DFT results

1. MgIn2SnAs4 [I-42m], C on As's site, in the growth that favours it most: r2SCAN+rVV10 with HSE06 band edges defect formation energy ΔH_D,q (q = 0, E_F = E_V) 3.41 eV, defect formation energy ΔH_D,q (q = -1, E_F = E_V) 3.44 eV
2. CuInSiS4 [I-4, No. 82], self-trapped hole: r²SCAN trapping energy E_trap 0.05 eV, level position above the VBM 0.25 eV, lattice deformation energy 0.20 eV
3. CsOH·3H2O [P21/c], (100) surface, ending in Cs over O, from the bulk band edges: r2SCAN+rVV10 CBM depth below vacuum 0.5 eV
4. Li3BS3 [Pnma, No. 62], F atom occupying a S lattice site, 4c lattice site at (0.3, 0.25, 0.16) in reduced coordinates: r2SCAN with HSE06 band edges zero-phonon line for hole capture in charge state 0 2.71 eV, lattice relaxation energy for hole capture by the 0 charge state 1.92 eV, average phonon energy for hole capture in charge state 0 61 meV, crossing-point barrier for nonradiative multiphonon hole capture by the center in charge state 0 0.08 eV
5. fergusonite LaNbO4 [C2/c, No. 15], H interstitial: r2SCAN with HSE06 band edges charge-state transition level (+/-) referenced to the VBM 3.94 eV, charge-state transition level (+/-) under the CBM 1.43 eV
6. delta-GeS2 [I41/acd], (112) surface, ending in 0.5 S (out of 5 S) over Ge, 4.5 S (out of 5 S) and 3 S, from the bulk band edges: HSE CBM depth below vacuum 4.2 eV
7. K3Ag3As2 [R-3m, No. 166], Mn atom occupying an Ag lattice site: r2SCAN+rVV10 with HSE06 band edges charge-state transition level (+/0) referenced to the VBM 0.89 eV, charge-state transition level (+/0) under the CBM 0.75 eV
8. SrMoF6(0001) [R-3, No. 148], outermost layer Sr, subsurface 3 F, from the bulk band edges: r2SCAN+U ionization potential 6.0 eV